DFT results

Q: What does GGA-PBEsol give for C14 Mg2Y in P63/mmc?
A: The average DOS within approximately ±0.4 eV of the Fermi level is 1.106 states/eV per atom.

Task: estimate the GGA-PBE result for the tantalum molybdenum carbide Ta2Mo2C3 in Cm.
Answer: average DOS within approximately ±0.4 eV of the Fermi level 0.490 states/eV per atom

Task: estimate the MS2 result for a Pt atom occupying an Ir lattice site in A15 Mo3Ir (25% Pt).
Answer: average DOS within approximately ±0.4 eV of the Fermi level 1.079 states/eV per atom

Task: estimate the r²SCAN result for an As atom occupying a Si lattice site (site 1 of 3) in Ni4GeSi3 in Pm (1 in 12).
Answer: average DOS within approximately ±0.4 eV of the Fermi level 0.306 states/eV per atom

Q: What does GGA-PBEsol give for Sn2CGe in R3m?
A: The average DOS within approximately ±0.4 eV of the Fermi level is 0.206 states/eV per atom.

Task: estimate the LAK result for Rh in Cmcm.
Answer: average DOS within approximately ±0.4 eV of the Fermi level 1.688 states/eV per atom

Q: What does GGA-PBEsol give for the thorium ruthenium boride ThRu2B2 in Fddd?
A: The average DOS within approximately ±0.4 eV of the Fermi level is 0.358 states/eV per atom.

Q: What does TPSS give for intermetallic V2FePd in P4/mmm?
A: The average DOS within approximately ±0.4 eV of the Fermi level is 1.132 states/eV per atom.